Computed values

With DFT (r2SCAN), we obtain for ScYGeO5 [C2/c] an electrons per atom (filled shells, Ge 4p) of 1.0, a band centre from the valence band top (filled shells, Ge 4p) of -4.18 eV, an electrons per atom (filled shells, O 2p) of 5.0 and a band centre from the valence band top (filled shells, O 2p) of -2.26 eV.

With DFT (r2SCAN), we obtain for Mg2Cu2Au3 [Cmmm] a density of 11.4 g/cm³.

With DFT (r2SCAN), we obtain for NiAuGe2 [P-3m1] a colour CIELAB (L*) of 83, a colour CIELAB (a*) of 1, a colour CIELAB (b*) of 9 and a colour CIELAB (C*) of 9.

With DFT (r2SCAN), we obtain for Ag2Au4Sn intermetallic [Cmmm] a mean Bader charge (Ag) of 0.23 e, a mean Bader charge (Au) of -0.33 e and a mean Bader charge (Sn) of 0.86 e.

Calculations on the cesium sodium lead bromide Cs2NaPbBr5 [Cmc2_1] with r²SCAN+rVV10 yield a mean Bader charge (Cs) of 0.83 e, a mean Bader charge (Na) of 0.87 e, a mean Bader charge (Pb) of 1.20 e and a mean Bader charge (Br) of -0.75 e.

Calculations on Mo5Cr intermetallic [Cmmm] with DFT (r2SCAN) yield a mean Bader basin volume (Mo) of 15.7 Å³ and a mean Bader basin volume (Cr) of 12.0 Å³.

With DFT (r2SCAN), we obtain for MnFe3Pt12 intermetallic [P4/mmm] a shear modulus of 92.4 GPa, a Young's modulus of 246 GPa, a Poisson ratio of 0.33, a density of 18.1 g/cm³, a hydrostatic bulk modulus of 243 GPa and a universal anisotropy index of 0.40.

Calculations on La3Ni4P4O2 [I4/mmm] with DFT (r2SCAN) yield a states at the Fermi level per eV per atom of its element (La 5d) of 0.27, a states at the Fermi level per eV per atom of its element (La 4f) of 0.053, a states at the Fermi level per eV per atom of its element (Ni 3d) of 0.57, a states at the Fermi level per eV per atom of its element (P 3p) of 0.36 and a states at the Fermi level per eV per atom of its element (O 2p) of 0.023.

With DFT (r2SCAN), we obtain for Fe3Pd3Pt2 intermetallic [Pmmm] an electrons per atom (filled shells, Fe 3d) of 6.5, a band centre from the Fermi level (filled shells, Fe 3d) of -3.58 eV, an electrons per atom (filled shells, Pd 4d) of 9.3, a band centre from the Fermi level (filled shells, Pd 4d) of -3.28 eV, an electrons per atom (filled shells, Pt 5d) of 9.1 and a band centre from the Fermi level (filled shells, Pt 5d) of -3.50 eV.

Calculations on the indium tin selenide InSn2Se3 [I4/mmm] with r²SCAN+rVV10 yield a volume of 26.2 Å³/atom.

With r²SCAN+U+rVV10, we obtain for N2H7VO5P [P2_1] a Curie temperature of 0.86 K, a mean field temperature of 2.0 K, a Curie Weiss temperature of 2.0 K, a magnon bandwidth of 1.6 meV, a spin wave stiffness of 1.7 meV Å² and an exchange stiffness of 0.00 pJ/m.

Calculations on Ba3Mg7Zn4 intermetallic [C2/m] with DFT (r2SCAN) yield an electrons per atom (filled shells, Ba 5p) of 6.0, a band centre from the Fermi level (filled shells, Ba 5p) of -13.86 eV, an electrons per atom (filled shells, Zn 3d) of 10 and a band centre from the Fermi level (filled shells, Zn 3d) of -7.25 eV.

With DFT (r2SCAN), we obtain for the strontium yttrium manganese nitride SrY2MnN4 [Cmcm] an electrons per atom (filled shells, Y 4d) of 1.5, a band centre from the Fermi level (filled shells, Y 4d) of -3.18 eV, an electrons per atom (filled shells, Mn 3d) of 5.1, a band centre from the Fermi level (filled shells, Mn 3d) of -4.06 eV, an electrons per atom (filled shells, N 2p) of 4.2 and a band centre from the Fermi level (filled shells, N 2p) of -3.41 eV.

Calculations on C6H10N4O8S2Zn [P-1] with r²SCAN+rVV10 yield a hole mass (at 23° from [1−1−1]) of 13 m_e, a hole mass (at 11° from a) of 17 m_e and a hole mass (at 12° from the normal to the ab plane) of 36 m_e.

Calculations on the cesium tantalum nickel selenide Cs2TaNiSe4 [C2/c] with r²SCAN+rVV10 yield a magnetisation of 0.045 T.

With r²SCAN + spin-orbit coupling, we obtain for NaClO2 [C2/c] a r2SCAN gap with the coupling of 2.95 eV.

With r²SCAN+rVV10, we obtain for La5YTe6 [C2/m] an elastic constant (C11) of 94.0 GPa, an elastic constant (C12) of 35.2 GPa, an elastic constant (C13) of 56.0 GPa, an elastic constant (C22) of 94.9 GPa, an elastic constant (C23) of 55.8 GPa and an elastic constant (C33) of 73.2 GPa.

Calculations on Cr2P2O7 [C2/m] with r²SCAN+U yield a distance to the next valence band of its spin of 0.13 eV.

Calculations on the cesium lithium cobalt oxide Cs2Li2CoO4 [P-1] with r²SCAN+U yield a mean field temperature of 21 K, a Curie Weiss temperature of -23 K, a magnon bandwidth of 2.6 meV, a fastest magnon speed of 1.4 km/s and a slowest magnon speed of 0.08 km/s.

With DFT (r2SCAN), we obtain for the calcium iridium silver carbide Ca2IrAgC [P4/mmm] an interband ε2 (0.5 eV) of 16, an interband ε2 (0.75 eV) of 18, an interband ε2 (1 eV) of 20, an interband ε2 (1.25 eV) of 21, an interband ε2 (1.5 eV) of 11 and an interband ε2 (2 eV) of 6.0.

With r²SCAN+rVV10, we obtain for C2H2Cu3I2N3 [P2/c] a mean electron effective mass of 2.30 m_e.

Calculations on Fe2Pd8As [C2/m] with DFT (r2SCAN) yield a resistivity times mean free path along worst axis of 19.5 ×10⁻¹⁶ Ω m² and a spin polarisation of current of 47 %.

Calculations on the calcium scandium nickel arsenide Ca2ScNi3As4 [P-4m2] with DFT (r2SCAN) yield a states at the Fermi level per eV per atom of its element (Ca 3d) of 0.12, a states at the Fermi level per eV per atom of its element (Sc 3d) of 0.49, a states at the Fermi level per eV per atom of its element (Ni 3d) of 0.70, a states at the Fermi level per eV per atom of its element (As 4s) of 0.029 and a states at the Fermi level per eV per atom of its element (As 4p) of 0.27.

With DFT (r2SCAN), we obtain for NbRuRhZn intermetallic [F-43m] a wavelength (dip in reflectance) of 530 nm and a reflectance (dip in reflectance) of 52 %.